Simulation summary

With r2SCAN+rVV10, we obtain for a neutral chlorine-site vacancy (VCl) (site 2 of 3) in HMnCl3 in P-1, no. 2 (simulation box of 30 atoms) (remark: not the ground state) a mean outward shift of the defect site's first shell of neighbours of -0.104 Å and a largest shift of a host atom of 0.220 Å.

With r²SCAN, we obtain for an atomically thin sheet of ordered In0.5Ga0.5Se0.5Te0.5 a lattice constant a of 4.053 Å and a height between the outermost atoms of 5.175 Å.

Calculations on an atomically thin sheet of ordered In0.25Ga0.75Se0.75S0.25 in Pm, no. 6 (1-layer-thick film) with r2SCAN+D4 (remark: doubtful) yield an ionization energy of 6.21 eV.

Calculations on neutral nitrogen in an interstitial position (N_{i}) in ZnGaInO4 in R3m, no. 160 (28-atom supercell, referenced to the pure elements) with vdW-DF-C09 (remark: doubtful: it includes the strain energy of another functional's geometry) yield a defect formation energy of 4.42 eV.

With PET-OMat-S (machine-learned potential), we obtain for Ga3Co4Ge in P4/mmm, no. 123 a shear modulus (Hill average) of 46.01 GPa, a Young's modulus (Hill average) of 126.0 GPa, an elastic constant C11 of 196.5 GPa, an elastic constant C12 of 142.4 GPa, an elastic constant C13 of 147.3 GPa and an elastic constant C33 of 186.9 GPa.

With optB88-vdW, we obtain for ordered TiTa0.5Nb0.5C in P3m1, no. 156 (remark: doubtful: it includes the strain energy of another functional's geometry) an energy of formation of -0.64 eV/atom.

Calculations on Ir3Pt in P4/mmm with GGA-PBEsol yield a density of states within about 0.4 eV of the Fermi level of 1.047 states/eV per atom.

With HSE, we obtain for substitutional phosphorus on the oxygen site (PO) (next to 2 Hf and 1 Nb) in NbHfO4 in P-42_1m, no. 113 (1 in every 16 substituted) (remark: doubtful: the run may have ended in a false, metastable or unconverged electronic or spin state) a substitution energy of 5.68 eV.

Calculations on Mo4W5 in I4/mmm, no. 139 with GGA-PBEsol yield a volume of 15.6 Å³/atom.

Calculations on the (100) surface of SrPdP in I41md (10.5 Å film) with r2SCAN+SOC yield a work function of 3.25 eV.

Calculations on PtNiNb2 in C2/m, no. 12 with PET-OMat-S (machine-learned potential) (remark: doubtful: the cell and its end members may not have kept one structure) yield an energy of mixing from NbPt and NbNi in the Pmma structure of 9.257 meV/atom.

Calculations on substitutional lithium on the niobium site (LiNb) in NbO in Pm-3m, no. 221 (8.33% Li substitution) with r²SCAN yield a lattice constant a of 4.199 Å, a mean distance from the doped site to its 4 nearest neighbours of 2.102 Å and a change in volume per atom of -1.388 %.

Calculations on Pd2LaCaAs2 in P-3m1, no. 164 with r2SCAN+SOC yield a density of states within about 0.4 eV of the Fermi level of 0.316 states/eV per atom.

With vdW-DF3-opt2, we obtain for a (11-20) film of Ba2Pt (about 9 Å thick) a work function of 2.65 eV.

Calculations on GeSi5 in Pmn21 with DFT-LDA yield a computed widest gap near the Fermi level of 0.425 eV and a computed gap between filled and empty levels of 0.425 eV.

With PET-OMat-S (machine-learned potential), we obtain for Ir2HfMg in Fm-3m, no. 225 an energy of formation of -0.82 eV/atom.